{"compound": "Ga4Te2SeS", "system": "sheet, +1.2% biaxial strain in its plane", "method": "PET-OMat-S (machine-learned potential)", "energy relative to the unstrained structure [meV atom⁻¹]": 2.287, "mean in-plane stress (σ_xx + σ_yy)/2 (negative in compression) [N/m]": 0.886}
{"compound": "ordered Mg0.5Zn0.5O", "space_group": "P3m1, #156", "system": "+2% uniaxial strain along [0001]", "method": "PET-OMAD-S+D3(BJ) (machine-learned potential)", "energy relative to the unstrained structure [meV atom⁻¹]": 1.680, "uniaxial stress σ (positive in tension) [GPa]": 2.471}
{"compound": "Ga2AlSb3", "space_group": "C2/m", "system": "+2% biaxial strain in the (001) plane", "method": "PET-OMat-S (machine-learned potential)", "energy relative to the unstrained structure [meV atom⁻¹]": 5.086, "average in-plane normal stress (+ tensile, − compressive) [GPa]": 1.635}
{"compound": "ordered Ga0.5Al0.5P", "space_group": "Pmc2_1, #26", "system": "+1.2% uniaxial strain along [001]", "method": "SevenNet-l3i5 (machine-learned potential)", "energy relative to the unstrained structure [meV atom⁻¹]": 1.377, "uniaxial stress σ (positive in tension) [GPa]": 1.769}